Simulation summary

Within r2SCAN+rVV10, a gain peak (mostly the antisymmetric deformation of CH3 bonded to N) in the infrared difference spectrum (after less before, reacting groups only, field normal to the surface, 20 cm-1 line width) of the step O-SiMe3* + Sn(NMe2)4 → O-Sn(NMe2)3* + SiMe3(NMe2) (earlier: SiMe3(NMe2) binds at O-H and loses NMe2 as HNMe2) on α-cristobalite SiO2(101) with a single-silanol density of 4.9 nm⁻² (cell covering 1.6 square nanometres) (remark: such values missed their lab check in r2SCAN+rVV10; the product may have lower forms) is found to have a harmonic frequency of 1486 1/cm.